DFT results

Q: What does PBE0-D3(BJ)//ωB97X-D3(BJ) give for the gas-phase dissociative electron attachment e⁻ + SeMeBr → SeMe + Br⁻ (remark: not checked against measurements)?
A: The 0 K thermochemical threshold energy is -1.03 eV.

Task: estimate the B2GP-PLYP-D3(BJ)//ωB97X-D3(BJ) result for the gas-phase dissociative ionization e⁻ + MoF5(SMe) → MoF4(SMe) + F⁺ + 2 e⁻ (remark: not checked against measurements).
Answer: 0 K thermochemical threshold energy 20.59 eV

Task: estimate the CCSD(T)//ωB97X-D3(BJ) result for the gas-phase dissociative electron attachment e⁻ + B(OMe)3 → B(OMe)2⁻ + OCH3 (remark: not checked against measurements).
Answer: 0 K thermochemical threshold energy 5.31 eV

Task: estimate the PBE0-D3(BJ)//ωB97X-D3(BJ) result for the gas-phase ion-pair formation e⁻ + SbH2Me → SbH2⁻ + CH3⁺ + e⁻ (remark: not checked against measurements).
Answer: 0 K thermochemical threshold energy 11.05 eV

Task: estimate the PBE0-D3(BJ)//ωB97X-D3(BJ) result for the gas-phase DEA reaction GeClI2 + e⁻ → GeI2⁻ + Cl (remark: not checked against measurements).
Answer: 0 K thermochemical threshold energy 0.40 eV

Q: What does PBE0-D3(BJ)//ωB97X-D3(BJ) give for the dissociative (e,2e) reaction of gas-phase NBr2 leading to neutral NBr and the Br⁺ ion (remark: not checked against measurements)?
A: The 0 K thermochemical threshold energy is 13.37 eV.

Task: estimate the PBE0-D3(BJ)//ωB97X-D3(BJ) result for the gas-phase dissociative electron attachment e⁻ + TeEtCl → TeCl⁻ + C2H5 (remark: not checked against measurements).
Answer: 0 K thermochemical threshold energy -0.12 eV

Q: What does CCSD(T)//ωB97X-D3(BJ) give for the gas-phase EI fragmentation SnO(OH) + e⁻ → [Sn(OH)]⁺ + O + 2e⁻ (remark: not checked against measurements)?
A: The 0 K thermochemical threshold energy is 10.21 eV.